Simulation summary

a (11-20)-oriented LiLa2TaO6 surface in #148 (thickness t = 8.5 Å) was studied in HISS+SOC (remark: doubtful: the cells may differ in a second way, such as a distortion that only some of them made, so their differences needn't come from the stated change), where its computed band gap equals 5.8 eV.
Within DFT-HSE06, a (110)-oriented alpha-PbO2-type tin dioxide surface in #60 (thickness t = 3.7 Å) is found to have an electron affinity of 5.3 eV. In experiments on SnO2 (P42/mnm), the electron affinity is 4.45 eV.
Within mBEEF, a (100)-oriented Rh2PdSn surface in #139 (thickness t = 6.1 Å) is found to have a density of states within about 0.2 eV of the Fermi level of 1.153 states/eV per atom.
Within HSE12s, the (110) surface of Sc5ZrIn4 in P4/mmm (9.3 Å film) (remark: doubtful: it includes the strain energy of another functional's geometry) is found to have a surface energy of 1.1 J/m2.
The (11-20) surface of La2SbSe in R-3m (4.4 Å film) was studied in DFT-r2SCAN, where its surface energy equals 0.9 J/m2.
Within DFT-r2SCAN, a substitutional B impurity at the N site in Hf4CN in #109 (1 in every 6 substituted) is found to have a lattice constant a of 7.610 Å, a lattice constant c of 6.640 Å, a mean distance from the doped site to its 6 nearest neighbours of 2.315 Å and a change in volume per atom of 1.293 %.
Zr2MoO6 in C2/m was studied in DFT-r2SCAN, where its magnetic moment equals 0.2 μB/atom.
N substituting for O (2-fold site) in SrAl2Ge2O8 in P-3 (1 in 24) was studied in r2SCAN+D3(BJ), where its substitution energy equals 5.5 eV.
A two-dimensional crystal of NiI3 in #148 (thickness 1 layer) was studied in rVV10, where its work function equals 5.7 eV.
ZrGeSSe3 in P1 was studied in rev-vdW-DF2, where its density of states within about 0.4 eV of the Fermi level equals 0.212 states/eV per atom and its energy of mixing from Zr2SSe3 and Ge2SSe3 in the P-1 structure equals 48.79 meV/atom.
Within DFT (LDA), a neutral Si vacancy (site 3 of 8) in Sn3GeSi8 in P3m1 (48-atom cell) (remark: doubtful) is found to have a net spin moment of the cell of 0.222 μB and a largest spin moment on one atom of 0.091 μB.
A substitutional F impurity at the O site (site 2 of 2) in a sheet of molybdenum(VI) dichloride dioxide (1 in every 8 substituted) was studied in DFT-r2SCAN, where its ionization potential equals 6.7 eV.
a (110)-oriented Ca2AuN surface in #63 (thickness t = 10.3 Å) was studied in HSE06+D3(BJ), where its computed smallest direct gap equals 0.408 eV.
Within DFT-PBEsol, a substitutional In impurity at the Al site (next to 9 Al and 3 Ga) in Ag3Ga2Al6 in #166 (1 in every 24 substituted) (remark: doubtful) is found to have a density of states within about 0.4 eV of the Fermi level of 0.331 states/eV per atom.
Within SevenNet-0 (machine-learned potential), ordered Ge4RuAs0.5P3.5 in #1 (mid pair) is found to have an interaction energy of the pair (negative for attraction) of 0.072 eV.
Within r2SCAN+SOC, a (100)-oriented HfCu4Zn4 surface in #139 (thickness t = 8.4 Å) (remark: doubtful) is found to have a density of states within about 0.2 eV of the Fermi level of 0.305 states/eV per atom.
A neutral vacancy on the Fe sublattice in CaLaFe2O6 in #155 (calculated in a cell of 40 atoms) was studied in DFT-PBEsol, where its net spin moment of the cell equals 23.7 μB and its largest spin moment on one atom equals 2.790 μB.
InGa3Al2N6 in #157 was studied in DFT-PBEsol, where its transverse speed of sound in a polycrystal equals 4.259 km/s and its elastic Debye temperature equals 622.7 K.
Hf2TiCu3Ga3 in #38 was studied in WC (remark: doubtful: it includes the strain energy of another functional's geometry), where its formation energy equals -0.4 eV/atom.
Zn substituting for Ta in beta-TaNO in P21/c (1 in 8) was studied in DFT-PBEsol, where its net spin moment of the cell equals 1 μB and its largest spin moment on one atom equals 0.240 μB.
Within DFT (LDA), a substitutional Ir impurity at the Ru site in Ca2LaRuO6 in #148 (1 in every 4 substituted) (remark: doubtful: the moment doesn't fit the electron count, so bands are partly filled on this k-mesh) is found to have a net spin moment of the cell of 6.356 μB and a largest spin moment on one atom of 1.773 μB.
a (100)-oriented Pb3Sn2Se2Te3 surface in #12 (thickness t = 19.1 Å) was studied in DFT-r2SCAN, where its mean distance to the nearest neighbour equals 3.002 Å, its distance between the film's outermost nuclei equals 18.37 Å and its shortest distance between two atoms equals 2.863 Å.
A two-dimensional crystal of MoSeTe in #186 (2L) was studied in G0W0+BSE, where its binding energy of the lowest direct exciton equals 0.267 eV.
a (110)-oriented Co3CuAl2 surface in #99 (thickness t = 7.9 Å) was studied in DFT-HSE06, where its computed band gap equals 0.0 eV.